First-principles data

| Formula | Case | Functional | Remark | Oxygen-17 quadrupolar coupling C_Q [MHz] |
|---|---|---|---|---|
| low-density non-crystalline InGaZnO4 (mass density 5.24 g/cm³) | O atom (bonded to 1 In, 1 Ga and 2 Zn at 1.96 to 2.17 Å), quenched structure 7, no defects | r²SCAN with semicore states | such values missed their lab check; a learned potential made the glass | -1.43 |